Simulation summary

rev-vdW-DF2 gives TaNb3N4 (space group C2/m) (remark: doubtful: it includes the strain energy of another functional's geometry) a total-energy difference E − E(ordered Pmm2) of -0.557 meV per atom.

LDA gives Ni4SbSn3 (space group C2/m) (remark: doubtful: it includes the strain energy of another functional's geometry) a total-energy difference E − E(ordered Pmm2) of 0.525 meV per atom.

r²SCAN gives ordered In0.25Al0.75As (space group Pc) a total-energy difference E − E(ordered Pmm2) of 1.036 meV per atom.

PBEsol+D3 predicts that ordered Cd0.5Hg0.5S0.5Se0.5 (space group Ima2) (remark: doubtful: it includes the strain energy of another functional's geometry) has a total-energy difference E − E(ordered Pmm2) of -0.316 meV per atom.

PBE0 gives PbSnTe2 (space group Pmmm) (remark: doubtful: it includes the strain energy of another functional's geometry) a total-energy difference E − E(ordered Pmm2) of 2.100 meV per atom.

r²SCAN gives Al2As2In2NP (space group Aem2) a total-energy difference E − E(ordered Pmm2) of -44.90 meV per atom.

optB88-vdW predicts that AlGaSSe2 (space group P43) (remark: doubtful: it includes the strain energy of another functional's geometry) has a total-energy difference E − E(ordered Pmm2) of 1.754 meV per atom.

GGA-PBEsol gives ordered Ga0.5Al0.5As0.25Sb0.75 (space group Fmm2) (ordered, space group Amm2) a total-energy difference E − E(ordered Pmm2) of -3.000 meV per atom.

r²SCAN gives ordered Zn0.75Hg0.25Se (space group Fmm2) (ordered, space group Aem2) a total-energy difference E − E(ordered Pmm2) of -2.972 meV per atom.

HSE predicts that Co6NiPd (space group Pm) (Pm order with 56% unlike pairs) (remark: doubtful: it includes the strain energy of another functional's geometry) has a total-energy difference E − E(ordered Pmm2) of 0.118 meV per atom.

HSE gives ordered Ga0.5In0.5P0.5As0.5 (space group P222_1) a total-energy difference E − E(ordered Pmm2) of -0.080 meV per atom.

LDA gives ordered Mg0.25Zn0.25Hg0.5Se0.25Te0.75 (space group Amm2) (remark: doubtful: it includes the strain energy of another functional's geometry) a total-energy difference E − E(ordered Pmm2) of 2.541 meV per atom.